Simulation summary

When a Ga atom (bonded to 4 O; to 5 O without the defect; 3.40 Å from the defect) at interstitial H (charge -1; as a hydroxyl; nearest metals Ga at 2.4 Å, Ga at 2.6 Å, In at 2.7 Å, Ga at 2.9 Å and In at 2.9 Å) in amorphous indium-gallium oxide (1:2 In:Ga) is calculated with r2SCAN meta-GGA (remark: not checked against measurements; a learned potential made the glass; metals trap two of the electrons, and in HSE06 such forms are almost never as stable as charge +1; includes a lasting rearrangement of the glass; without the cell's charged background, about 0.2 eV higher per unit of positive charge; with the core hole its sign may differ), the Ga 1s binding energy shift without final-state effects, relative to the Ga average in the defect-free film is 0.04 eV and the Ga 1s binding energy shift in the initial-state approximation, relative to the same atom without the defect is 0.47 eV. When a Ga atom (bonded to 4 O; 2.55 Å from the defect) at interstitial H (charge -1; as a hydroxyl; nearest metals Ga at 2.6 Å, Ga at 2.7 Å, In at 2.9 Å, Ga at 3.0 Å and Ga at 3.4 Å) in InGaZnO4 (amorphous) is calculated with r2SCAN meta-GGA (remark: not checked against measurements; a learned potential made the glass; metals trap two of the electrons, and in HSE06 such forms are almost never as stable as charge +1; includes a lasting rearrangement of the glass; without the cell's charged background, about 0.2 eV higher per unit of positive charge; with the core hole its sign may differ), the Ga 1s binding energy shift without final-state effects, relative to the Ga average in the defect-free film is 0.11 eV and the Ga 1s binding energy shift in the initial-state approximation, relative to the same atom without the defect is 0.36 eV. We ran r2SCAN meta-GGA on a Ga atom (bonded to 4 O; 2.43 Å from the defect) at an O vacancy (charge 0; the missing O was bonded to 3 Ga; nearest metals Ga at 1.4 Å, Ga at 1.7 Å, Ga at 2.4 Å, Ga at 3.5 Å and In at 3.6 Å) in amorphous In-Ga-Zn oxide (In:Ga:Zn = 1:4:1) (remark: not checked against measurements; a learned potential made the glass; with the core hole its sign may differ) and found that its Ga 1s binding energy shift without final-state effects, relative to the Ga average in the defect-free film is 0.18 eV and its Ga 1s binding energy shift in the initial-state approximation, relative to the same atom without the defect is 0.34 eV. When a Ga atom (bonded to 4 O; 2.83 Å from the defect) at interstitial H (charge -1; as a hydroxyl; nearest metals Ga at 2.6 Å, Ga at 2.7 Å, Ga at 2.8 Å, Ga at 2.9 Å and Ga at 3.0 Å) in amorphous indium-gallium oxide (1:5 In:Ga) is calculated with r2SCAN meta-GGA (remark: not checked against measurements; a learned potential made the glass; metals trap two of the electrons, and in HSE06 such forms are almost never as stable as charge +1; includes a lasting rearrangement of the glass; without the cell's charged background, about 0.2 eV higher per unit of positive charge; with the core hole its sign may differ), the Ga 1s binding energy shift without final-state effects, relative to the Ga average in the defect-free film is 0.27 eV and the Ga 1s binding energy shift in the initial-state approximation, relative to the same atom without the defect is 0.38 eV.